PET-OMAD-S (machine-learned potential) run on trigonal Cs₂Y₂S₃Te (#156) finished: incompressibility = 40 GPa
PET-OMAD-S+D3(BJ) (machine-learned potential) run on ScBi2SbTe6 (Pm) finished: incompressibility = 44 GPa
MACE-MPA-0 (machine-learned potential) run on orthorhombic Zr₃Co₃Zn₂Hg (#38) finished: incompressibility = 127 GPa
PET-MAD-S 1.6+D3(BJ) (machine-learned potential) run on orthorhombic Rb₂PdBr₂ClI (#38) finished: incompressibility = 13 GPa
HSE run on MgHgZn2Se4 (Cm) finished: incompressibility = 54 GPa
PET-MAD-S 1.6 (machine-learned potential) run on cubic PdSbF₆ (#225) finished: incompressibility = 48 GPa
MACE-MPA-0 (machine-learned potential) run on orthorhombic BaInAgSSe₂ (#63) finished: incompressibility = 37 GPa
PET-MAD-S 1.6 (machine-learned potential) run on tetragonal V₃Rh₂ (#139) finished: incompressibility = 190 GPa